Relaxed structures from a DFT study of a Si vacancy near the interface of nitrided SiO2 on Si0.75Ge0.25(110) strained to Si

They can include metastable forms and reference structures, such as a clean host or a free molecule. Learned potentials proposed many of the starting structures, and made any amorphous part.

A periodic cell (Ge24H4N8O68Si130), relaxed in r2SCAN:
234
Lattice="10.8886 0 0 0 11.5491 0 -0.7137 -0.4219 31.6983" pbc="T T T"
Si 1.351 7.789 0.527
Si 2.525 5.654 0.684
Si 7.756 1.786 0.873
Si 7.968 5.527 0.935
Si 6.697 7.51 0.913
Si 2.814 9.558 0.895
Si 6.538 11.357 0.926
Si 7.962 9.476 1.03
Si 1.244 11.368 1.003
Si 2.349 1.901 1.098
Si 1.074 3.87 1.115
Si 6.518 3.716 1.156
Ge 10.796 7.638 2.624
Si 9.313 1.812 2.731
Si 9.32 5.726 2.841
Si 3.784 5.751 2.75
Ge 5.314 7.566 2.873
Si 3.963 9.53 2.907
Si 9.346 9.546 2.908
Si 5.231 11.46 2.888
Si 10.718 11.45 2.903
Si 3.793 1.778 2.957
Ge 5.11 3.776 3.015
Si 10.599 3.786 2.969
Si 7.956 1.852 4.705
Si 2.502 5.717 4.736
Si 1.138 7.612 4.733
Si 6.593 -0.046 4.805
Si 1.147 3.8 4.827
Si 7.993 5.724 4.805
Ge 2.525 9.539 4.817
Ge 2.474 1.829 4.909
Si 6.629 3.797 4.856
Si 6.608 7.596 4.869
Ge 7.975 9.547 4.86
Si 1.099 11.454 4.869
Ge 9.293 1.846 6.718
Si 3.889 5.713 6.683
Si 9.338 5.748 6.736
Si 10.696 7.655 6.705
Si 5.287 -0.079 6.78
Si 5.289 3.82 6.784
Ge 10.717 3.813 6.805
Si 5.238 7.638 6.773
Si 3.903 9.569 6.785
Si 9.326 9.551 6.823
Si 10.671 11.453 6.79
Ge 3.914 1.87 6.858
Si 6.625 -0.054 8.724
Ge 1.151 -0.044 8.749
Si 7.957 1.873 8.718
Si 6.605 3.784 8.718
Ge 2.537 5.731 8.675
Ge 7.968 5.735 8.692
Si 1.158 7.68 8.653
Si 6.583 7.676 8.712
Si 2.557 9.565 8.72
Si 7.968 9.574 8.741
Si 2.541 1.888 8.808
Si 1.174 3.777 8.779
Si 3.909 5.773 10.63
Si -0.174 7.716 10.607
Si -0.233 -0.024 10.708
Ge 5.281 -0.04 10.726
Si 3.859 1.877 10.745
Si 9.292 1.908 10.678
Si -0.166 3.768 10.708
Ge 5.247 3.813 10.684
Ge 9.378 5.738 10.677
Si 5.264 7.668 10.653
Si 3.886 9.561 10.673
Si 9.326 9.595 10.663
Si 1.178 -0.054 12.596
Si 1.187 3.787 12.643
Ge 2.509 5.773 12.56
Si 1.127 7.711 12.552
Si 6.581 7.662 12.595
Si 2.546 9.59 12.602
Si 6.674 0.016 12.714
Si 2.54 1.858 12.694
Si 7.975 1.967 12.658
Si 6.516 3.838 12.698
Ge 7.972 5.726 12.675
Ge 7.999 9.57 12.661
Si -0.138 7.633 14.541
Si 5.253 7.736 14.509
Si 3.95 9.683 14.509
Ge -0.184 -0.093 14.553
Ge 9.425 1.969 14.597
Si 5.069 3.888 14.603
Si 9.403 5.72 14.602
Si 9.348 9.516 14.642
Si 5.341 -0.009 14.66
Si 3.886 1.859 14.654
Si 0.019 3.923 14.675
Ge 3.64 5.975 14.717
Ge 1.598 7.455 16.222
Si 6.522 3.715 16.401
Si 6.593 7.632 16.43
Si 2.597 9.623 16.413
Si 1.106 -0.106 16.536
Si 2.452 1.826 16.539
Ge 7.948 1.819 16.535
Ge 7.915 5.659 16.5
Si 1.53 3.978 16.613
Si 8.061 9.472 16.622
Si 6.63 -0.189 16.68
Si 3.535 5.334 18.016
Si 4.953 7.378 18.078
Si 9.51 5.645 18.24
Si 5.148 3.617 18.253
Si -0.056 3.729 18.274
Si 0.18 7.373 18.25
Si 3.758 1.649 18.448
Si 9.383 1.865 18.421
Si 3.765 9.336 18.424
Si -0.23 -0.101 18.502
Si 9.592 9.31 18.471
Si 5.121 -0.206 18.566
O 6.207 4.018 19.482
O 5.69 7.187 19.541
O 0.937 3.934 19.584
O 3.173 5.625 19.604
O 2.708 8.914 19.64
H 8.598 1.989 19.683
O 0.699 0.183 19.831
O 9.121 5.861 19.847
O 8.752 8.922 19.841
N 0.676 7.047 19.945
O 5.638 0.307 20.102
N 3.153 1.321 20.111
Si 1.846 8.043 20.729
Si 1.648 0.989 20.854
Si 10.298 6.283 20.911
Si 4.61 1.197 21.047
Si 5.956 3.974 21.09
Si 5.858 7.029 21.138
Si 1.03 3.852 21.195
Si 3.419 5.591 21.216
O 4.947 2.753 21.323
Si 8.538 8.393 21.364
O 0.886 2.275 21.522
N 5.152 5.465 21.546
O 7.399 7.253 21.465
O 1.089 9.172 21.625
O 2.489 4.363 21.723
O 7.325 3.506 21.843
N -0.239 4.847 21.82
N 2.845 7.111 21.835
O 9.801 7.503 21.872
O 5.174 8.225 22.005
O 1.975 0.058 22.118
O 8.223 9.705 22.239
O 4.654 0.571 22.527
O 8.237 0.858 22.462
Si 1.737 10.154 22.73
Si 7.802 2.376 22.938
Si 3.847 8.07 22.918
O 3.148 9.499 23.171
Si 8.046 10.959 23.235
Si 9.981 4.475 23.373
O 9.158 3.061 23.533
Si 5.529 0.699 23.883
O 6.486 2.054 23.891
O 8.952 5.623 23.856
O 6.565 10.992 23.909
O 0.783 10.312 23.989
O 0.443 4.44 24.284
O 4.246 7.536 24.399
O 9.114 10.76 24.422
O 6.743 6.823 24.715
O 4.45 0.645 25.099
Si -0.329 10.565 25.099
Si 8.137 6.123 25.168
Si 5.321 6.963 25.474
Si 0.903 5.168 25.645
O 0.768 6.804 25.609
O -0.002 0.374 25.925
O 4.797 5.512 25.899
O 9.024 7.253 25.901
O 2.372 4.62 26.052
H 7.842 4.995 26.06
O -0.265 9.281 26.091
Si -0.395 7.692 26.375
Si 4.148 -0.084 26.514
O 4.981 10.104 26.517
O -0.254 4.746 26.7
Si 3.812 4.675 26.832
O 5.533 7.724 26.906
O 2.616 11.052 26.907
O 4.631 3.286 27.05
Si -0.457 0.776 27.425
O 8.941 0.143 27.587
Si 5.617 9.157 27.647
O 4.723 0.81 27.722
O -0.455 2.358 27.684
O 7.144 9.643 27.883
O -0.286 7.432 27.97
Si -0.189 3.903 28.059
Si 4.841 2.293 28.317
O 3.561 5.319 28.303
Si 1.894 10.72 28.339
O 0.601 0.121 28.473
O 1.495 9.172 28.594
Si 8.196 10.649 28.574
O 1.269 4.132 28.699
O 9.617 4.52 29.09
O 4.798 9.212 29.076
O 6.203 2.285 29.193
Si 0.693 7.873 29.173
O 9.356 9.741 29.238
O 3.639 2.697 29.301
Si 2.309 5.202 29.338
O 1.748 6.698 29.464
O 2.951 11.049 29.541
O 7.433 -0.015 29.691
O 8.607 2.378 29.999
Si 7.259 1.522 30.191
Si 3.995 10.015 30.258
Si 9.14 3.828 30.468
H 2.698 0.981 30.747
N -0.092 8.046 30.712
Si 9.688 9.364 30.769
Si 3.434 3.103 30.852
N 2.643 4.646 30.928
O 8.094 4.801 31.226
O 4.973 10.901 31.192
O 3.123 9.078 31.263
N 2.63 1.735 31.425
O -0.501 3.497 31.416
H 5.083 7.13 31.423
O 4.881 3.362 31.504
O 8.297 8.961 31.462
O -0.555 10.685 31.469

A periodic cell (Ge24H4N8O68Si130), relaxed in r2SCAN:
234
Lattice="10.8886 0 0 0 11.5491 0 -0.7137 -0.4219 31.6983" pbc="T T T"
Si 1.341 7.774 0.522
Si 2.512 5.639 0.687
Si 7.751 1.773 0.876
Si 7.942 5.508 0.932
Si 6.672 7.489 0.915
Si 2.801 9.545 0.891
Si 6.535 11.343 0.933
Si 7.947 9.451 1.024
Si 1.225 11.349 1.007
Si 2.325 1.885 1.087
Si 1.056 3.858 1.113
Si 6.496 3.692 1.157
Ge 10.777 7.603 2.618
Si 9.3 1.781 2.728
Si 3.763 5.72 2.758
Si 9.296 5.693 2.837
Si 3.769 1.743 2.946
Ge 5.292 7.533 2.877
Si 3.944 9.498 2.905
Si 9.326 9.509 2.905
Si 5.212 11.428 2.885
Si 10.698 11.414 2.905
Ge 5.084 3.741 3.013
Si 10.58 3.757 2.966
Si 7.931 1.807 4.69
Si 2.479 5.673 4.743
Si 1.113 7.565 4.729
Si 1.125 3.756 4.825
Si 7.964 5.677 4.798
Ge 2.5 9.492 4.811
Si 6.57 11.457 4.8
Ge 2.448 1.782 4.9
Si 6.601 3.749 4.852
Si 6.582 7.55 4.874
Ge 7.95 9.5 4.857
Si 1.074 11.405 4.871
Ge 9.264 1.787 6.694
Si 3.861 5.654 6.694
Si 9.303 5.688 6.728
Si 10.66 7.593 6.696
Si 5.259 3.76 6.781
Ge 10.685 3.754 6.796
Si 5.211 7.578 6.78
Si 3.874 9.507 6.779
Si 9.293 9.49 6.824
Si 5.258 11.407 6.772
Si 10.637 11.393 6.786
Ge 3.886 1.809 6.852
Si 1.113 7.602 8.644
Si 7.925 1.798 8.683
Si 6.573 3.713 8.713
Ge 2.499 5.66 8.685
Ge 7.936 5.664 8.686
Si 6.546 7.601 8.728
Si 2.509 9.483 8.701
Si 7.937 9.498 8.748
Ge 1.117 11.429 8.744
Si 6.592 11.417 8.715
Si 2.503 1.815 8.798
Si 1.138 3.706 8.77
Si 9.267 1.813 10.624
Si -0.2 7.63 10.612
Si 10.631 -0.116 10.709
Si 3.821 1.793 10.732
Si -0.197 3.684 10.7
Ge 5.2 3.735 10.671
Si 3.851 5.685 10.659
Ge 9.347 5.655 10.668
Si 5.212 7.579 10.668
Si 3.82 9.46 10.653
Si 9.292 9.505 10.676
Ge 5.204 11.396 10.685
Si 7.842 1.808 12.503
Si 1.153 -0.143 12.607
Si 1.147 3.685 12.643
Ge 7.92 5.64 12.646
Ge 2.484 5.676 12.629
Si 1.11 7.621 12.558
Si 6.523 7.561 12.617
Si 2.527 9.499 12.613
Si 6.571 -0.118 12.662
Si 2.511 1.772 12.686
Si 6.481 3.737 12.672
Ge 7.951 9.465 12.672
Ge 9.202 1.765 14.415
Si -0.269 3.675 14.513
Si -0.147 7.522 14.538
Si 3.968 9.581 14.507
Ge -0.222 -0.193 14.559
Si 5.083 3.808 14.607
Si 9.351 5.632 14.557
Si 5.249 7.609 14.584
Si 9.327 9.412 14.649
Si 5.303 -0.071 14.653
Si 3.847 1.801 14.652
Ge 3.633 5.822 14.805
Ge 1.56 7.404 16.271
Si 6.509 3.724 16.441
Si 2.653 9.491 16.416
Si 2.388 1.632 16.514
Ge 7.894 1.792 16.465
Ge 8.022 5.603 16.544
Si 6.647 7.573 16.505
Si 1.111 11.233 16.539
Si 0.631 3.138 16.591
Si 8.06 9.46 16.639
Si 6.611 -0.21 16.673
Si 9.777 2.097 17.874
Si 1.109 4.779 18.118
Si 5.027 3.761 18.239
Si 3.446 5.606 18.192
Si 9.778 5.827 18.173
Si 5.034 7.464 18.193
Si 0.195 7.689 18.302
Si 3.701 1.74 18.439
Si 5.11 -0.094 18.545
Si -0.22 0.013 18.491
Si 3.829 9.415 18.46
Si 9.541 9.486 18.537
H 9.461 2.897 19.094
O 6.064 4.153 19.49
O 1.209 4.039 19.593
O 5.752 7.282 19.661
O 2.821 8.989 19.714
O 0.662 0.306 19.845
O 3.346 5.782 19.827
O 9.296 5.841 19.769
N 0.769 7.164 19.945
O 8.695 9.017 19.874
O 5.654 0.424 20.069
N 3.153 1.368 20.11
Si 1.937 8.126 20.791
Si 1.646 1.08 20.862
Si 10.388 6.355 20.882
Si 4.617 1.273 21.041
Si 5.941 4.042 21.112
Si 1.154 3.964 21.211
Si 5.921 7.093 21.255
O 4.918 2.83 21.353
Si 3.505 5.693 21.421
Si 8.575 8.451 21.394
O 0.932 2.395 21.511
O 7.475 7.281 21.541
N 5.236 5.536 21.709
O 1.157 9.263 21.654
O 7.341 3.508 21.761
N -0.144 4.939 21.804
O 9.87 7.576 21.825
O 2.565 4.456 21.881
N 2.89 7.222 21.97
O 1.961 0.163 22.142
O 5.25 8.298 22.122
O 8.279 9.742 22.298
O 4.684 0.613 22.508
O 8.279 0.896 22.457
Si 1.781 10.255 22.763
Si 7.828 2.421 22.894
Si 3.9 8.196 23.014
O 3.21 9.64 23.219
Si 10.023 4.54 23.333
Si 8.085 11.015 23.26
O 9.178 3.135 23.465
O 8.991 5.692 23.814
Si 5.553 0.747 23.87
O 6.512 2.105 23.857
O 6.595 11.046 23.912
O 0.814 10.373 24.017
O 0.457 4.471 24.28
O 4.271 7.649 24.495
O 9.141 10.835 24.458
O 6.758 6.846 24.727
O 4.477 0.667 25.091
Si 8.168 6.149 25.14
Si -0.302 10.61 25.125
Si 5.352 6.998 25.514
Si 0.915 5.191 25.645
O 0.785 6.828 25.609
O 4.803 5.547 25.908
O 9.043 7.274 25.898
O 0.031 0.409 25.96
H 7.893 4.994 26.001
O 2.383 4.642 26.059
O -0.249 9.307 26.093
Si -0.377 7.717 26.374
Si 4.162 -0.069 26.503
O 4.974 10.104 26.522
O -0.245 4.768 26.697
Si 3.822 4.7 26.839
O 2.625 11.079 26.906
O 5.584 7.731 26.953
O 4.642 3.31 27.055
Si -0.437 0.807 27.455
O 8.962 0.172 27.611
O 4.741 0.826 27.708
O -0.442 2.388 27.708
Si 5.632 9.18 27.661
O 7.152 9.686 27.873
O -0.264 7.446 27.966
Si -0.187 3.938 28.065
Si 4.841 2.305 28.315
O 3.574 5.334 28.315
Si 1.908 10.742 28.34
O 0.621 0.147 28.498
O 1.5 9.196 28.598
Si 8.207 10.672 28.581
O 1.268 4.174 28.706
O 9.609 4.543 29.093
O 4.816 9.225 29.09
O 6.194 2.295 29.204
Si 0.706 7.89 29.176
O 9.354 9.744 29.24
O 3.625 2.695 29.291
Si 2.32 5.226 29.348
O 1.775 6.728 29.477
O 2.97 11.061 29.537
O 7.435 -0.006 29.702
O 8.598 2.388 29.994
Si 7.253 1.53 30.197
Si 3.998 10.021 30.264
Si 9.127 3.838 30.464
H 2.673 0.972 30.733
N -0.098 8.041 30.708
Si 3.413 3.092 30.844
Si 9.672 9.349 30.77
N 2.642 4.646 30.933
O 8.07 4.798 31.223
O 4.967 10.906 31.203
O 3.113 9.083 31.26
N 2.59 1.73 31.405
O -0.517 3.506 31.414
H 5.052 7.107 31.429
O 4.86 3.324 31.506
O 8.28 8.931 31.453
O -0.583 10.668 31.482

A periodic cell (Ge24H4N8O68Si130, charge +1, net moment 1 μB), relaxed in r2SCAN:
234
Lattice="10.8886 0 0 0 11.5491 0 -0.7137 -0.4219 31.6983" pbc="T T T"
Si 1.356 7.786 0.527
Si 2.53 5.654 0.685
Si 7.768 1.784 0.871
Si 7.973 5.519 0.94
Si 6.701 7.498 0.912
Si 2.823 9.551 0.89
Si 6.557 11.351 0.934
Si 7.969 9.462 1.03
Si 1.256 11.361 0.996
Si 2.363 1.895 1.081
Si 1.085 3.861 1.102
Si 6.521 3.708 1.151
Ge 10.807 7.61 2.626
Si 9.329 1.784 2.721
Si 3.792 5.725 2.751
Si 9.332 5.697 2.84
Si 3.803 1.747 2.943
Ge 5.322 7.537 2.873
Si 3.974 9.501 2.901
Si 9.359 9.516 2.904
Si 5.242 11.431 2.888
Si 10.731 11.42 2.895
Ge 5.114 3.746 3.007
Si 10.611 3.758 2.955
Si 7.967 1.804 4.69
Si 2.512 5.673 4.736
Si 1.15 7.567 4.736
Si 6.642 3.749 4.84
Si 1.16 3.753 4.81
Si 8.003 5.678 4.798
Ge 2.536 9.493 4.811
Si 6.608 11.454 4.8
Ge 2.485 1.781 4.895
Si 6.622 7.549 4.864
Ge 7.989 9.498 4.857
Si 1.111 11.405 4.861
Ge 9.303 1.78 6.699
Si 3.905 5.649 6.678
Si 9.347 5.687 6.729
Si 10.707 7.59 6.712
Ge 3.932 1.804 6.841
Si 5.304 3.755 6.765
Ge 10.722 3.75 6.778
Si 5.254 7.573 6.768
Si 3.919 9.5 6.776
Si 9.337 9.485 6.823
Si 5.301 11.4 6.773
Si 10.68 11.387 6.778
Si 7.966 1.785 8.694
Si 1.186 3.698 8.739
Si 6.622 3.705 8.693
Ge 2.55 5.649 8.669
Ge 7.977 5.662 8.684
Si 1.17 7.595 8.665
Si 6.587 7.597 8.717
Si 2.567 9.476 8.705
Si 7.986 9.486 8.748
Ge 1.178 11.415 8.723
Si 6.637 11.405 8.718
Si 2.551 1.808 8.785
Si 9.337 1.776 10.625
Ge 5.26 3.72 10.649
Si 3.909 5.675 10.637
Si -0.138 7.612 10.645
Si -0.194 -0.138 10.679
Si 3.87 1.787 10.72
Si -0.163 3.672 10.65
Ge 9.394 5.652 10.664
Si 5.256 7.58 10.656
Si 3.869 9.461 10.67
Si 9.354 9.49 10.671
Ge 5.265 11.397 10.701
Si 1.183 -0.14 12.592
Si 7.985 1.772 12.554
Si 1.166 3.674 12.582
Si 6.64 3.667 12.583
Ge 2.514 5.649 12.581
Ge 7.971 5.649 12.646
Si 1.155 7.606 12.624
Si 6.578 7.579 12.595
Si 2.545 9.5 12.619
Si 6.639 -0.13 12.684
Si 2.545 1.766 12.665
Ge 8.02 9.463 12.667
Ge 9.296 1.804 14.545
Si 5.275 3.642 14.467
Si -0.202 3.743 14.478
Ge 3.972 5.621 14.546
Si 5.274 7.626 14.533
Si 3.92 9.54 14.546
Ge -0.183 -0.171 14.553
Si 3.89 1.742 14.622
Si 9.363 5.657 14.592
Si -0.104 7.525 14.626
Si 5.315 -0.138 14.652
Si 9.382 9.425 14.655
Si 1.172 3.702 16.345
Si 6.491 3.71 16.433
Si 6.656 7.657 16.431
Si 2.399 1.737 16.488
Ge 7.896 5.641 16.512
Ge 1.479 7.479 16.517
Si 2.606 9.57 16.492
Si 1.085 -0.193 16.559
Ge 7.898 1.806 16.559
Si 2.764 5.419 16.577
Si 8.089 9.501 16.63
Si 6.603 -0.206 16.68
O 3.781 5.009 17.867
Si -0.171 3.779 18.223
Si 4.919 3.818 18.169
Si 5.153 7.665 18.167
Si 9.454 5.724 18.282
Si 3.678 1.777 18.429
Si 9.337 1.882 18.443
Si 0.045 7.51 18.365
Si -0.268 -0.071 18.529
Si 3.801 9.474 18.509
Si 5.103 -0.041 18.561
Si 9.489 9.38 18.576
O 5.903 4.248 19.447
O 0.94 4.033 19.451
O 5.77 7.255 19.636
H 8.519 1.975 19.688
O 2.799 8.93 19.744
O 0.673 0.219 19.856
O 9.082 5.948 19.907
O 8.589 9.036 19.931
N 0.713 7.085 20.005
O 5.642 0.493 20.088
N 3.117 1.39 20.104
Si 1.618 1.064 20.842
Si 1.831 8.132 20.774
Si 10.284 6.375 20.94
Si 4.568 1.3 21.044
Si 0.984 3.951 21.054
Si 5.871 4.044 21.053
Si 5.872 7.174 21.228
O 4.844 2.871 21.373
O 0.883 2.399 21.455
O 2.511 4.501 21.45
Si 8.515 8.489 21.456
N 5.133 5.582 21.64
O 1.095 9.275 21.648
O 7.269 3.552 21.726
Si 3.458 5.721 21.7
O 7.386 7.338 21.654
N -0.21 4.928 21.8
O 9.811 7.61 21.886
N 2.815 7.23 21.992
O 5.128 8.382 22.017
O 1.921 0.189 22.154
O 8.246 9.779 22.363
O 4.62 0.645 22.512
O 8.215 0.93 22.464
Si 1.689 10.285 22.763
Si 7.758 2.455 22.878
Si 3.862 8.274 23.016
O 3.112 9.664 23.243
Si 8.031 11.065 23.302
Si 9.993 4.536 23.352
O 9.113 3.156 23.451
O 6.436 2.158 23.832
O 8.983 5.701 23.832
Si 5.488 0.789 23.876
O 6.53 11.092 23.922
O 0.687 10.395 23.976
O 0.453 4.48 24.261
O 4.286 7.669 24.441
O 9.064 10.911 24.522
O 6.747 6.853 24.71
O 4.418 0.706 25.093
Si -0.365 10.639 25.15
Si 8.153 6.16 25.157
Si 5.348 7.021 25.506
Si 0.897 5.2 25.646
O 0.757 6.836 25.592
O 4.764 5.578 25.864
O 9.02 7.282 25.917
O 0.036 0.422 25.973
O 2.376 4.657 26.031
H 7.858 5.001 26.007
O -0.284 9.318 26.084
Si -0.395 7.728 26.382
Si 4.144 -0.042 26.514
O 4.978 10.142 26.508
O -0.264 4.766 26.683
Si 3.813 4.72 26.828
O 5.57 7.766 26.927
O 2.617 11.088 26.916
O 4.652 3.342 27.038
Si -0.431 0.823 27.473
O 8.971 0.182 27.611
O 4.734 0.86 27.703
O -0.433 2.404 27.709
Si 5.635 9.215 27.651
O 7.16 9.702 27.853
O -0.259 7.452 27.965
Si -0.182 3.953 28.068
Si 4.854 2.34 28.309
O 3.574 5.369 28.292
Si 1.908 10.755 28.358
O 0.626 0.168 28.516
O 1.492 9.211 28.593
Si 8.212 10.683 28.582
O 1.283 4.202 28.675
O 9.624 4.56 29.097
O 4.821 9.246 29.075
O 6.21 2.317 29.187
Si 0.708 7.902 29.181
O 9.357 9.753 29.237
O 3.642 2.74 29.28
Si 2.331 5.246 29.343
O 1.784 6.746 29.469
O 2.979 11.07 29.544
O 7.432 0.01 29.689
O 8.612 2.401 29.98
Si 7.263 1.548 30.191
Si 4.012 10.029 30.268
Si 9.149 3.843 30.468
H 2.717 0.993 30.729
N -0.09 8.051 30.71
Si 3.44 3.119 30.842
Si 9.688 9.366 30.77
N 2.655 4.666 30.922
O 8.103 4.805 31.232
O 4.987 10.907 31.204
O 3.131 9.081 31.252
N 2.63 1.749 31.401
O -0.484 3.495 31.398
H 5.086 7.113 31.423
O 4.889 3.36 31.495
O 8.296 8.957 31.454
O -0.552 10.685 31.467

A periodic cell (Ge24H4N8O68Si130, charge +2), relaxed in r2SCAN:
234
Lattice="10.8886 0 0 0 11.5491 0 -0.7137 -0.4219 31.6983" pbc="T T T"
Si 1.356 7.78 0.525
Si 2.529 5.649 0.682
Si 7.769 1.78 0.87
Si 7.969 5.516 0.936
Si 6.698 7.494 0.91
Si 2.821 9.547 0.89
Si 6.557 11.349 0.933
Si 7.966 9.458 1.026
Si 1.254 11.357 0.995
Si 2.358 1.89 1.078
Si 6.521 3.703 1.149
Si 1.083 3.858 1.1
Ge 10.804 7.605 2.622
Si 9.328 1.779 2.719
Si 3.792 5.721 2.748
Si 9.33 5.693 2.836
Si 3.802 1.743 2.939
Ge 5.321 7.532 2.872
Si 3.974 9.496 2.901
Si 9.357 9.511 2.9
Si 5.24 11.427 2.886
Si 10.729 11.415 2.894
Ge 5.112 3.741 3.005
Si 10.608 3.754 2.952
Si 7.965 1.8 4.687
Si 2.51 5.668 4.731
Si 1.148 7.562 4.732
Si 1.159 3.749 4.805
Si 6.641 3.745 4.836
Si 8.001 5.674 4.794
Ge 2.534 9.488 4.809
Si 6.607 11.45 4.797
Ge 2.481 1.777 4.89
Si 6.621 7.545 4.862
Ge 7.987 9.494 4.852
Si 1.11 11.401 4.859
Ge 9.303 1.776 6.694
Si 3.905 5.645 6.671
Si 9.346 5.683 6.724
Si 10.705 7.586 6.708
Ge 3.93 1.8 6.835
Ge 10.72 3.746 6.773
Si 5.301 3.75 6.761
Si 5.251 7.569 6.766
Si 3.918 9.496 6.774
Si 9.335 9.481 6.817
Si 5.298 11.397 6.768
Si 10.677 11.383 6.776
Si 7.965 1.781 8.69
Si 1.185 3.694 8.733
Si 6.619 3.699 8.689
Ge 2.548 5.645 8.658
Ge 7.973 5.657 8.677
Si 1.17 7.592 8.659
Si 6.586 7.593 8.715
Si 2.565 9.472 8.703
Si 7.983 9.483 8.741
Ge 1.177 11.411 8.72
Si 6.636 11.402 8.711
Si 2.55 1.804 8.779
Si 9.336 1.772 10.62
Si -0.165 3.667 10.644
Ge 5.256 3.714 10.645
Si 3.908 5.67 10.624
Si -0.14 7.609 10.637
Si -0.196 -0.142 10.676
Si 3.866 1.78 10.717
Ge 9.395 5.648 10.654
Si 5.252 7.576 10.654
Si 3.87 9.46 10.669
Si 9.352 9.486 10.663
Ge 5.265 11.396 10.694
Si 1.173 -0.148 12.596
Si 7.991 1.772 12.553
Si 1.166 3.668 12.575
Si 6.64 3.663 12.576
Ge 2.506 5.645 12.56
Ge 7.973 5.641 12.637
Si 1.151 7.604 12.617
Si 6.581 7.571 12.591
Si 2.541 9.496 12.619
Si 6.64 -0.128 12.676
Si 2.539 1.758 12.663
Ge 8.014 9.461 12.656
Ge 9.303 1.808 14.546
Si 5.275 3.641 14.46
Si -0.183 3.741 14.482
Ge 3.958 5.61 14.524
Si 5.25 7.62 14.517
Si 3.923 9.55 14.547
Ge -0.191 -0.179 14.568
Si 5.316 -0.129 14.642
Si 3.886 1.746 14.619
Si 9.371 5.646 14.577
Si -0.109 7.521 14.619
Si 9.368 9.412 14.646
Si 1.184 3.707 16.361
Si 6.484 3.7 16.431
Si 6.7 7.598 16.376
Si 2.406 1.739 16.49
Ge 7.936 5.59 16.518
Ge 1.461 7.475 16.516
Si 2.591 9.561 16.483
Si 1.083 -0.188 16.575
Ge 7.913 1.813 16.568
Si 2.775 5.436 16.565
Si 8.081 9.51 16.642
Si 6.602 -0.191 16.668
O 3.876 5.17 17.84
Si -0.151 3.776 18.243
Si 4.93 3.894 18.175
Si 5.4 7.929 18.228
Si 9.468 5.715 18.3
Si 3.662 1.84 18.445
Si 0.046 7.508 18.378
Si -0.269 -0.067 18.542
Si 5.114 0.024 18.548
Si 9.341 1.888 18.463
Si 3.766 9.521 18.517
Si 9.488 9.38 18.585
O 0.965 4.032 19.466
O 5.919 4.29 19.457
O 5.708 7.247 19.647
H 8.522 1.981 19.706
O 2.84 8.852 19.731
O 0.679 0.21 19.865
O 9.075 5.951 19.913
O 8.56 9.033 19.92
N 0.712 7.078 20.014
O 5.638 0.499 20.086
N 3.113 1.401 20.106
Si 1.837 8.111 20.788
Si 1.615 1.067 20.852
Si 10.277 6.373 20.952
Si 4.564 1.308 21.05
Si 0.981 3.949 21.073
Si 5.882 4.05 21.062
Si 5.849 7.169 21.268
O 4.844 2.882 21.352
O 0.87 2.395 21.46
O 2.51 4.49 21.482
Si 8.506 8.5 21.456
O 7.374 7.344 21.626
O 1.12 9.29 21.619
O 7.271 3.552 21.735
N 5.127 5.583 21.656
Si 3.449 5.712 21.743
N -0.218 4.927 21.804
O 9.803 7.622 21.88
N 2.806 7.223 22.018
O 5.109 8.386 22.03
O 1.937 0.192 22.155
O 8.229 9.787 22.354
O 4.618 0.656 22.512
O 8.214 0.931 22.476
Si 1.683 10.29 22.765
Si 7.758 2.454 22.895
Si 3.849 8.276 23.047
O 3.097 9.663 23.264
Si 8.022 11.065 23.313
Si 9.989 4.537 23.367
O 9.112 3.157 23.462
O 6.429 2.16 23.836
O 8.976 5.706 23.827
Si 5.48 0.792 23.887
O 0.647 10.396 23.944
O 6.517 11.09 23.918
O 0.457 4.486 24.259
O 4.285 7.663 24.456
O 9.046 10.892 24.533
O 6.746 6.856 24.71
O 4.408 0.701 25.095
Si 8.155 6.166 25.162
Si -0.374 10.636 25.152
Si 5.353 7.014 25.523
O 0.764 6.835 25.59
Si 0.903 5.198 25.651
O 4.77 5.567 25.865
O 9.027 7.291 25.907
O 0.032 0.422 25.963
O 2.382 4.652 26.024
H 7.864 5.007 26.012
O -0.267 9.315 26.079
Si -0.386 7.727 26.383
Si 4.141 -0.05 26.52
O 4.976 10.134 26.505
O -0.264 4.764 26.679
Si 3.816 4.71 26.831
O 5.574 7.76 26.938
O 2.614 11.081 26.915
O 4.654 3.332 27.037
Si -0.432 0.822 27.469
O 8.972 0.176 27.604
O 4.737 0.852 27.703
O -0.436 2.403 27.699
Si 5.635 9.214 27.656
O 7.161 9.702 27.851
O -0.257 7.447 27.964
Si -0.183 3.95 28.066
Si 4.855 2.332 28.311
O 3.574 5.363 28.29
Si 1.904 10.751 28.359
O 0.625 0.167 28.509
O 1.489 9.207 28.594
Si 8.214 10.68 28.581
O 1.283 4.2 28.669
O 9.622 4.558 29.093
O 4.82 9.247 29.077
O 6.211 2.311 29.189
Si 0.709 7.897 29.183
O 9.359 9.748 29.235
O 3.64 2.734 29.278
Si 2.33 5.241 29.342
O 1.786 6.743 29.469
O 2.976 11.068 29.544
O 7.436 0.007 29.69
O 8.614 2.398 29.98
Si 7.267 1.544 30.19
Si 4.009 10.029 30.27
Si 9.148 3.842 30.465
H 2.711 0.987 30.726
N -0.091 8.046 30.711
Si 3.437 3.112 30.841
Si 9.686 9.361 30.769
N 2.653 4.659 30.92
O 8.1 4.803 31.229
O 4.984 10.908 31.205
O 3.129 9.08 31.254
N 2.626 1.743 31.398
O -0.486 3.499 31.397
H 5.077 7.109 31.425
O 4.885 3.352 31.496
O 8.293 8.951 31.452
O -0.555 10.679 31.468
